harmonic transition-state theory on optB88-vdW//rev-vdW-DF2 run on CH3CCH* → CH2CCH* + H* on Al/Ir-terminated IrAl(110) (remark: the same calculation in rev-vdW-DF2 missed its lab check on barriers) finished: log10(k_f/s⁻¹) at 200 °C = 1.0, log10(k_f/s⁻¹) at 300 °C = 3.1, log10(k_f/s⁻¹) at 400 °C = 4.5, log10 k_b (s⁻¹ per site, unit coverages) at 300 °C = 3.1, log₁₀ of the surface reaction probability per collision from the gas phase at 300 °C = 0.0
r2SCAN molecular dynamics run on silicon [No. 227], PKA on the Si sublattice, bonded to 4 Si, 144-atom cell at 0 K, kicked along [-0.49 -1 -0.87], 56° from pointing at a bonded neighbour, on a line that passes 1.4 Å from the Si atom 3.6 Å ahead finished: maximum kinetic energy of any atom other than the PKA at a recoil energy of 6.91 eV = 2.2 eV, maximum kinetic energy of any atom other than the PKA at a recoil energy of 8.29 eV = 2.4 eV, maximum kinetic energy of any atom other than the PKA at a recoil energy of 9.95 eV = 4.2 eV, maximum kinetic energy of any atom other than the PKA at a recoil energy of 11.9 eV = 1.3 eV, maximum kinetic energy of any atom other than the PKA at a recoil energy of 14.3 eV = 1.1 eV, maximum kinetic energy of any atom other than the PKA at a recoil energy of 17.2 eV = 2.8 eV